DFT-PBEsol predicts that a slab cut parallel to the (110) plane of CTa (thickness ~9 Å, Nb replacing the outermost Ta atoms) has a DOS within ~0.2 eV of EF of 0.363 states/eV per atom.
r2SCAN+rVV10 predicts that the (110) surface of TaNbC2 (space group P4/mmm) (6.7 Å film) (remark: doubtful) has a DOS within ~0.2 eV of EF of 0.379 states/eV per atom.
PW91 gives a (101̄0) slab of rhombohedral NiPd (space group R3̄m, no. 166) (3.8 Å thick film) a DOS within ~0.2 eV of EF of 1.653 states/eV per atom, a spin polarization near the Fermi level of -73.73 % and a largest atomic spin magnetic moment of 0.948 Bohr magnetons.
vdW-DF gives a (001) slab of NTi (16.8 Å thick film) a DOS within ~0.2 eV of EF of 0.421 states/eV per atom.